Computed values

DFT-r2SCAN predicts that an O atom (bonded to 1 In and 2 Zn; to 2 In and 2 Zn without the defect; 2.89 Å from the defect) at interstitial H (charge -1; as a hydroxyl; nearest metals Ga at 2.5 Å, In at 2.6 Å, Zn at 2.8 Å, In at 3.0 Å and In at 3.1 Å) in a-InGaZnO4 at a low density of 5.24 g/cm³ (remark: such values missed their lab check; a learned potential made the glass; metals trap two of the electrons, and in HSE06 such forms are almost never as stable as charge +1; the sign means little, as η is near 1) has a ¹⁷O C_Q of 4.94 MHz and an asymmetry ηQ of the quadrupole coupling tensor of 0.90.